With r2SCAN+rVV10, we obtain for Cr3Ga4 in C2/m, #12 an electronic DOS in a window of about ±0.4 eV centered on the Fermi energy of 0.657 states/eV per atom.
Calculations on substitutional rhodium on the cobalt site (site 3 of 6) in IrCo11 in P-6m2, #187 (9.09% Rh) with hybrid DFT (HSE06) (remark: doubtful: the cells may be in different spin or electronic states, so their differences needn't come from the stated change) yield an electronic DOS in a window of about ±0.4 eV centered on the Fermi energy of 0.390 states/eV per atom, a near-E_F spin polarization of -23.99 %, a total spin moment per cell of 19.3 Bohr magnetons and a highest spin magnetic moment among all atomic sites of 2.140 Bohr magnetons.
With DFT-PBEsol, we obtain for a neutral Sr vacancy (site 2 of 2) in Sr3HfFe2O9 in P-3m1 (45-atom cell) (remark: doubtful: the moment doesn't fit the electron count, so bands are partly filled on this k-mesh) an electronic DOS in a window of about ±0.4 eV centered on the Fermi energy of 0.296 states/eV per atom, a near-E_F spin polarization of -26.14 %, a total spin moment per cell of 16.78 Bohr magnetons and a highest spin magnetic moment among all atomic sites of 2.325 Bohr magnetons.
Calculations on La2Pd4AuAl3 in P-4m2, #115 with MS-B86bl yield an electronic DOS in a window of about ±0.4 eV centered on the Fermi energy of 0.618 states/eV per atom.
With DFT-PBEsol, we obtain for neutral antisite gallium on the ruthenium sublattice in SrRuIrGa2 in I-4m2, #119 (25-atom cell) (remark: doubtful: the average over energy may be far from the value at the Fermi level itself, and can even change the other way) an electronic DOS in a window of about ±0.4 eV centered on the Fermi energy of 0.549 states/eV per atom.
Calculations on Cd substituting for Au in Sc3PtAu2In3 in P31m (1 in 6) with hybrid DFT (HSE06) yield an electronic DOS in a window of about ±0.4 eV centered on the Fermi energy of 0.302 states/eV per atom.
With DFT (LDA), we obtain for TiRuSi in Pnma an electronic DOS in a window of about ±0.4 eV centered on the Fermi energy of 0.606 states/eV per atom.
Calculations on a neutral Au vacancy in SrAuZn3 in I4mm (25-atom cell) with DFT-PBEsol yield an electronic DOS in a window of about ±0.4 eV centered on the Fermi energy of 0.492 states/eV per atom.
With DFT (r2SCAN), we obtain for substitutional arsenic on the nitrogen site (site 2 of 4) in Zr7C3N4 in Cm, #8 (1 in 12) an electronic DOS in a window of about ±0.4 eV centered on the Fermi energy of 0.247 states/eV per atom.
With hybrid DFT (HSE06), we obtain for TaSi3C4 in Amm2, #38 an electronic DOS in a window of about ±0.4 eV centered on the Fermi energy of 0.205 states/eV per atom.
With hybrid DFT (HSE06), we obtain for neutral antisite platinum on the rhodium sublattice in ScRh2PtB in P4/mmm, #123 (30-atom cell) an electronic DOS in a window of about ±0.4 eV centered on the Fermi energy of 0.266 states/eV per atom.
With HSE12s, we obtain for LaAuIn5 in P4/mmm, #123 an electronic DOS in a window of about ±0.4 eV centered on the Fermi energy of 0.377 states/eV per atom.
Calculations on Na substituting for Hf in HfZr3Bi4 in Pmmn (1 in 4) with optB88-vdW yield an electronic DOS in a window of about ±0.4 eV centered on the Fermi energy of 0.587 states/eV per atom.
Calculations on VCu5Al2 in Pmmm, #47 with r2SCAN+rVV10 yield an electronic DOS in a window of about ±0.4 eV centered on the Fermi energy of 0.285 states/eV per atom and a highest spin magnetic moment among all atomic sites of 1.946 Bohr magnetons.
With DFT (LDA), we obtain for Ti6N in C2/m, #12 an electronic DOS in a window of about ±0.4 eV centered on the Fermi energy of 1.018 states/eV per atom.
Calculations on neutral interstitial oxygen in Sn2Si4CGe5 in R3, #146 (24-atom cell) with BEEF-vdW yield an electronic DOS in a window of about ±0.4 eV centered on the Fermi energy of 0.107 states/eV per atom.
With DFT (r2SCAN), we obtain for Zn substituting for Cu in GdCuO3 in R-3c (1 in 8) (remark: doubtful: the cells may be in different spin or electronic states, so their differences needn't come from the stated change) an electronic DOS in a window of about ±0.4 eV centered on the Fermi energy of 0.126 states/eV per atom, a near-E_F spin polarization of 42.63 % and a total spin moment per cell of 57 Bohr magnetons.
Calculations on a neutral vacant nitrogen site (site 2 of 3) in Hf3CN2 in P4/mmm, #123 (48-atom cell) with SG4 yield an electronic DOS in a window of about ±0.4 eV centered on the Fermi energy of 0.253 states/eV per atom.
With hybrid DFT (HSE06), we obtain for a neutral Ga vacancy (4-fold site) in LaRuNiGa2 in P4/nmm (30-atom cell) an electronic DOS in a window of about ±0.4 eV centered on the Fermi energy of 0.455 states/eV per atom.
With HSEsol, we obtain for Au substituting for Pt (12-fold site) in CoPt2 in P-62m (1 in 18) an electronic DOS in a window of about ±0.4 eV centered on the Fermi energy of 0.328 states/eV per atom, a near-E_F spin polarization of -23.44 %, a total spin moment per cell of 25.33 Bohr magnetons and a highest spin magnetic moment among all atomic sites of 2.471 Bohr magnetons.
Calculations on BeCdSn4Zn2Te8 in P-1 with DFT (r2SCAN) yield an electronic DOS in a window of about ±0.4 eV centered on the Fermi energy of 0.254 states/eV per atom.
Calculations on MgRh4Ge6 in I-42m with r2SCAN+SOC yield an electronic DOS in a window of about ±0.4 eV centered on the Fermi energy of 0.205 states/eV per atom.
Calculations on substitutional sulfur on the selenium site in Y6Te3Se2 in C2/m, #12 (1 in 6) with DFT (LDA) yield an electronic DOS in a window of about ±0.4 eV centered on the Fermi energy of 0.634 states/eV per atom.
With DFT-PBEsol, we obtain for a neutral vacant nickel site in NbNiSi in Imma, #74 (36-atom cell) an electronic DOS in a window of about ±0.4 eV centered on the Fermi energy of 0.681 states/eV per atom.